Calculated properties

[HSE06] bixbyite indium oxide [Ia-3, cubic], Al substitutional on In (Al_In), on In bonded to 6 O at 2.18 Å on average, magnetization 1 μB per cell at charge +1 and 0 μB per cell at charge 0, not the lowest-energy form at charge +1 (remark: the host itself traps this carrier about as well): (+1/0) defect level above the top of the valence band = 0.34 eV, (+1/0) defect level below the bottom of the conduction band = 2.26 eV